At the PBE level, intermetallic TaW2Mo2(010) [No. 42] (6.8 Å thick film) shows a surface energy of 3.0 J m-2. At the PET-MAD-S 1.6 (machine-learned potential) level, a Sb dopant on an As site (Sb_As) (site 4 of 4) in ordered In0.75Ga0.25As [No. 160] (site fraction 1/16) shows a substitution energy E_sub of 0.6 eV. At the r2SCAN+D3(BJ) level, a nanosheet of BiTeCl [No. 186] (layer count 1) shows an energy of cleavage of 0.3 J m-2. According to PET-OMat-S (machine-learned potential), Li4C2P3N [No. 38] has a bulk modulus of 23 GPa. According to PBE+D3(BJ), a nanosheet of ZrSSe [No. 156] (2-layer-thick film) has an ionization potential of 5.7 eV. At the r2SCAN level, an Y dopant on a La site (Y_La) (site 1 of 2) in lanthanum tantalum niobium oxide (La2TaNbO8) [No. 3] (site fraction 1/4) shows a computed widest band gap in the vicinity of the Fermi level of 3.978 eV and a computed E_gap (HOMO-LUMO) of 3.978 eV. At the PBEsol level, the (100) surface of SrNi2Ge2 [I4/mmm] (8.4 Å film) (remark: doubtful: it includes the strain energy of another functional's geometry) shows a surface energy of 1.2 J m-2. At the PBEsol level, the (11-20) surface of sodium yttrium chloride (Na3YCl6) [No. 148] (10.5 Å thick film) shows an E_vac − E_CBM of 2.6 eV. According to SCAN, a sheet of InGaSeTe [R3m] (2 layers) has a computed direct band gap of 1.311 eV. At the vdW-DF-C09 level, the (11-20) surface of MoP [P-6m2] (6.4 Å film) shows a DOS within ~0.2 eV of EF of 0.756 states/eV per atom. At the revPBE level, a Br dopant on an I site (Br_I) in a sheet of YCI (site fraction 1/8) shows a DOS within ~0.4 eV of EF of 0.237 states/eV per atom. According to PBEsol, Ti2CN(10-10) [No. 166] (3.5 Å thick film) has an average nearest-neighbor distance of 1.981 angstrom, a slab thickness between the outermost nuclei of 2.132 angstrom and a shortest nearest-neighbor distance of 1.950 angstrom.